{"formula": "Ca4MgAg", "sg": "P4/mmm", "xc": "PET-OMAD-S (machine-learned potential)", "Hill shear modulus [GPa]": 13.03, "Young's modulus (Voigt–Reuss–Hill average) [GPa]": 33.17, "elastic stiffness coefficient c11 [GPa]": 42.69, "elastic stiffness coefficient c12 [GPa]": 12.00, "elastic stiffness coefficient c13 [GPa]": 19.44, "elastic stiffness coefficient c33 [GPa]": 32.22}